At the PET-OMAD-S+D3(BJ) (machine-learned potential) level, α-sodium aluminum dioxide shows a volume per atom of 9.2 Å³/atom. At the MACE-MPA-0 (machine-learned potential) level, WTiV₂Si₄ in Pmm2, No. 25 (under biaxial strain of -0.75% in the (100) plane) shows a volume per atom of 13.7 Å³/atom. At the BLYP level, B27 titanium monosilicide shows a volume per atom of 15.7 Å³/atom. According to MACE-MPA-0 (machine-learned potential), MgZrO₃ (magnesium zirconium trioxide) in P4mm, No. 99 has a volume per atom of 14.9 Å³/atom.